r2SCAN meta-GGA predicts that AlNbRu6 in P4/mmm (+3.6% biaxial strain in the (001) plane) has a DOS near E_F (about ±0.2 eV) of 1.351 states/eV per atom, a strain energy of 23.68 meV per atom and a half-trace of the in-plane stress tensor (compression negative) of 5.856 GPa.
DFT (PBE) gives CrFeBAs in Pmn2_1, No. 31 a DOS near E_F (about ±0.2 eV) of 0.818 states/eV per atom, a degree of spin polarisation around E_F of -28.54 % and a max. atomic spin moment m_s of 1.231 μB.
r2SCAN meta-GGA gives VNbO4 in Cmmm a DOS near E_F (about ±0.2 eV) of 0.404 states/eV per atom, a degree of spin polarisation around E_F of 82.19 % and a max. atomic spin moment m_s of 1.635 μB.
r2SCAN meta-GGA gives WRe7 in Pmmm, No. 47 a DOS near E_F (about ±0.2 eV) of 0.736 states/eV per atom.
vdW-DF-cx gives CoPtSi2 in Pmc2_1, No. 26 ((001) plane strained biaxially by +2.25%) a DOS near E_F (about ±0.2 eV) of 0.179 states/eV per atom.
DFT (PBEsol) gives Li3Mg3Ag2 in Amm2, No. 38 ((001) plane strained biaxially by +1%) a DOS near E_F (about ±0.2 eV) of 0.355 states/eV per atom, a strain energy of 0.752 meV per atom and a half-trace of the in-plane stress tensor (compression negative) of 0.774 GPa.
LAK predicts that NiAl (nickel monoaluminide) in P-6m2, No. 187 has a DOS near E_F (about ±0.2 eV) of 0.357 states/eV per atom and an average v_F of 6.523 10⁵ m/s.
rVV10 gives Pb2CoMgO4 in P4/mmm a DOS near E_F (about ±0.2 eV) of 0.405 states/eV per atom, a degree of spin polarisation around E_F of -21.32 % and a max. atomic spin moment m_s of 0.616 μB.
DFT-LDA predicts that a sheet of ZrSnS2Se2 (+1.2% biaxial strain in its plane) has a DOS near E_F (about ±0.2 eV) of 0.181 states/eV per atom.
PW91 gives Ag6GaBi in Pmm2, No. 25 a DOS near E_F (about ±0.2 eV) of 0.303 states/eV per atom.
DFT (PBE) gives W4Mo in Fmmm, No. 69 a DOS near E_F (about ±0.2 eV) of 0.501 states/eV per atom.
DFT (PBEsol) predicts that Cd2Pd in I4/mmm, No. 139 has a DOS near E_F (about ±0.2 eV) of 0.366 states/eV per atom and an average v_F of 9.495 10⁵ m/s.
rev-vdW-DF2 gives NbHfTe4 in P-6m2, No. 187 a DOS near E_F (about ±0.2 eV) of 0.698 states/eV per atom.
r2SCAN meta-GGA predicts that TiMoCN in R3m has a DOS near E_F (about ±0.2 eV) of 0.371 states/eV per atom and an average v_F of 5.443 10⁵ m/s.
revTPSS gives HgSiSb2 in R3m, No. 160 a DOS near E_F (about ±0.2 eV) of 0.350 states/eV per atom and an average v_F of 4.409 10⁵ m/s.
DFT (PBE) predicts that Fe2Pt3Pd3 in P-4m2 has a DOS near E_F (about ±0.2 eV) of 1.039 states/eV per atom, a degree of spin polarisation around E_F of -37.64 % and a max. atomic spin moment m_s of 3.271 μB.
DFT (PBEsol) gives Sr3Zr3Sn2C2 in P-4m2, No. 115 a DOS near E_F (about ±0.2 eV) of 0.568 states/eV per atom.
r2SCAN meta-GGA gives Sc in R-3m (+2% biaxial strain in the (0001) plane, other dimensions held) a DOS near E_F (about ±0.2 eV) of 1.832 states/eV per atom and an average v_F of 2.242 10⁵ m/s.
DFT-LDA predicts that LaHF in F-43m, No. 216 (under an applied pressure of 12 GPa) has a DOS near E_F (about ±0.2 eV) of 0.343 states/eV per atom and an average v_F of 5.308 10⁵ m/s.
DFT (PBE) predicts that FeNiB2 in Pmc2_1, No. 26 ([001]–[010] shear strain: +1.5%) (remark: doubtful) has a DOS near E_F (about ±0.2 eV) of 0.215 states/eV per atom.
r2SCAN meta-GGA predicts that TaW2Mo2C5 in P3m1 (at 4.5 GPa) has a DOS near E_F (about ±0.2 eV) of 0.258 states/eV per atom.
DFT (PBE) predicts that B3AlP2Sb2 in Amm2, No. 38 ([100]–[010] shear strain: +1.8%) has a DOS near E_F (about ±0.2 eV) of 0.167 states/eV per atom, a strain energy of 0.726 meV per atom and a τ of 0.761 GPa.
DFT (PBEsol) predicts that MgPd in Pm-3m, No. 221 (at the lattice parameters of MgAg) has a DOS near E_F (about ±0.2 eV) of 0.482 states/eV per atom.
DFT (PBE) gives FeCO3 (ferrous carbonate) in R-3c, No. 167 (at the lattice parameters of CoCO3) a DOS near E_F (about ±0.2 eV) of 0.814 states/eV per atom, a degree of spin polarisation around E_F of -100 % and a max. atomic spin moment m_s of 3.576 μB. In experiments on unstrained FeCO3 (calcite type, R-3c), the ordered moment is 5 μB (for Fe, neutron diffraction).